Calculated properties

| compound | space group | case | method | remark | calculated E_gap (HOMO-LUMO) [eV] |
|---|---|---|---|---|---|
| Al3Sb2As | P3m1, No. 156 | Hg_Al (next to 1 As and 3 Sb), site fraction 1/12 | PBE+D3 | - | 0.000 |
| WMoSTe3 | P-3m1 | Bi substituting for Te (site 1 of 3), 1 in 18 | r2SCAN+rVV10 | - | 0.000 |
| Ga3AsSb2 | Cm | Zn substituting for Ga (next to 2 As and 2 Sb), 1 in 15 | PBE+D3(BJ) | - | 0.000 |
| trigonal tellurium | - | neutral V_Te, 27-atom host supercell | DFT (r2SCAN) | - | 0.000 |
| Ba2AgAuBi2 | P-6m2, No. 187 | Mg_Au, site fraction 1/4 | DFT (LDA) | - | 0.000 |
| Sn2PtS4Se2 | P3m1, No. 156 | Bi_Se (next to 3 Pt), site fraction 1/8 | PBE+D3(BJ) | doubtful: the moment doesn't fit the electron count, so bands are partly filled on this k-mesh | 0.000 |
| LuScTi2O7 | C2, No. 5 | substitutional vanadium on the titanium site, doped with 25% vanadium | LDA+U | - | 2.006 |
| In5GaAs5Sb | P3m1 | - | HSE06+D3(BJ)-ATM | - | 0.000 |
| YPtBi (yttrium platinum bismuthide) | R3m, No. 160 | at a (111) biaxial strain of -1.5% | DFT (LDA) | - | 0.000 |
| In2Ga2N3As | Pm, No. 6 | - | DFT (PBE) | - | 0.000 |
| Sc2InGaN4 | I4/mmm, No. 139 | - | DFT (PBEsol) | - | 0.070 |
| SnSiS2Se2 | C2, No. 5 | Cl_Se, doped with 25% chlorine | RPBE | - | 0.149 |
| Ga3Al3As5Sb | P3m1, No. 156 | - | RPBE+D3 | - | 0.000 |
| SnSi5Ge6 | Pmm2 | B substituting for Si (site 2 of 3), 1 in 10 | GFN1-xTB (tight binding) | - | 0.000 |
| WMoS4 | R3m, No. 160 | neutral V_W, 24-atom host supercell | DFT (LDA) | - | 0.000 |
| GeSi11 | P3m1, No. 156 | neutral Ge_i, 48-atom host supercell | DFT (PBEsol) | - | 0.000 |
| AlInN2 | Cm, No. 8 | P_N (site 3 of 4), site fraction 1/16 | DFT (PBEsol) | - | 0.111 |
| CdHgSeTe | P3m1, No. 156 | neutral Hg_Cd, 36-atom host supercell | DFT (PBE) | - | 0.000 |
| MnBi2Te4 | - | Al_Mn in a sheet, site fraction 1/4 | DFT (PBE) | doubtful: the moment doesn't fit the electron count, so bands are partly filled on this k-mesh | 0.000 |
| In2Ga3As3Sb2 | Cm, No. 8 | neutral Sb_In (next to 1 As and 3 Sb), 30-atom host supercell | DFT (PBEsol) | - | 0.000 |
| SrInSn | P63/mmc | neutral Sr vacancy (next to 6 Sn), 36-atom cell | DFT (r2SCAN) | - | 0.000 |
| KFeS2 (potassium dithioferrate) | C2/c, No. 15 | Sb_S, site fraction 1/16 | DFT (LDA) | - | 0.000 |
| Y3SiF5 | P-62m, No. 189 | - | DFT (r2SCAN) | - | 0.329 |
| MgHgSe2 | P3m1, No. 156 | neutral Se_Hg, 36-atom host supercell | HSE06@PBE | - | 1.462 |